First-principles data

Calculations on HfFe4Ga in F-43m with r2SCAN yield a Hf-5d N(EF) per eV per Hf atom of 0.73, a Fe-3d N(EF) per eV per Fe atom of 0.88, a Ga-4s N(EF) per eV per Ga atom of 0.034 and a Ga-4p N(EF) per eV per Ga atom of 0.27.